Calculated properties

When Ho5V2O12 in C2/m is calculated with r2SCAN+rVV10, the average electron effective mass is 4.88 m_0.
We ran r2SCAN+rVV10 on Y3CoO6 in R-3 and found that its average electron effective mass is 6.78 m_0.
When TbCoO3 in Pnma is calculated with r2SCAN+rVV10, without spin-orbit coupling, over all directions, the average electron effective mass is 1.68 m_0.
We ran r2SCAN+rVV10 on K2Ga4O7 in P-31m and found that its average electron effective mass is 0.33 m_0.
We ran r2SCAN+rVV10, without spin-orbit coupling, over all directions on KY2AgS4 in Cmcm and found that its average electron effective mass is 0.81 m_0.
When Cd4BeS5 in I-4 is calculated with r2SCAN, without spin-orbit coupling, over all directions, the average electron effective mass is 0.21 m_0.
We ran r2SCAN+rVV10 on BaSrCaMoO6 in F-43m and found that its average electron effective mass is 0.95 m_0.
When BiMg2O2(AsO4) in Cmcm is calculated with r2SCAN+rVV10, the average electron effective mass is 0.87 m_0.